First-principles data

tetragonal rutile SnO2, interstitial Au diffusion, path: the lowest for long-range travel along one line, charge +1 | r2SCAN (remark: not checked against measurements) | migration barrier at a hydrostatic volumetric strain of -1.5% 0.154 eV | migration barrier at a hydrostatic volumetric strain of +1.5% 0.260 eV | E_m at -2% biaxial (001) in-plane strain 0.060 eV | E_m at +2% biaxial (001) in-plane strain 0.343 eV | diffusion barrier for the most favourable orientation under uniaxial [100] loading, strain -1% 0.208 eV | diffusion barrier for the most favourable orientation under uniaxial [100] loading, strain +1% 0.236 eV
theta-Al2O3, interstitial Ni diffusion, path: the lowest for long-range travel along one line, charge 0 | r2SCAN (remark: not checked against measurements) | migration barrier at a hydrostatic volumetric strain of -1.5% 0.421 eV | migration barrier at a hydrostatic volumetric strain of +1.5% 0.450 eV | E_m at -2% biaxial (001) in-plane strain 0.361 eV | E_m at +2% biaxial (001) in-plane strain 0.507 eV | hopping barrier at ε = -1% under uniaxial stress σ ∥ [100] 0.442 eV | hopping barrier at ε = +1% under uniaxial stress σ ∥ [100] 0.426 eV
baddeleyite (ZrO2), interstitial Ta diffusion, path: the lowest for long-range travel along one line, charge +2 | r2SCAN (remark: a rival form or path lies close; the supercell may bias an open shell's anisotropy; a doubtful electronic state; not checked against measurements) | migration barrier at a hydrostatic volumetric strain of -1.5% 2.681 eV | migration barrier at a hydrostatic volumetric strain of +1.5% 2.687 eV | E_m at +2% biaxial (001) in-plane strain 2.442 eV | hopping barrier at ε = -1% under uniaxial stress σ ∥ [100] 2.648 eV | hopping barrier at ε = +1% under uniaxial stress σ ∥ [100] 2.696 eV
cubic Cu2O in Pn-3m, #224, interstitial P diffusion, path: the lowest for long-range travel, charge +1 | r2SCAN (remark: a rival form or path lies close; not checked against measurements) | migration barrier at a hydrostatic volumetric strain of -1.5% 1.352 eV | migration barrier at a hydrostatic volumetric strain of +1.5% 1.508 eV | minimum hopping barrier among orientations at ε_biaxial = -2% in the (001) plane 1.392 eV | minimum hopping barrier among orientations at ε_biaxial = +2% in the (001) plane 1.446 eV | diffusion barrier for the most favourable orientation under uniaxial [110] loading, strain -1% 1.417 eV | diffusion barrier for the most favourable orientation under uniaxial [110] loading, strain +1% 1.420 eV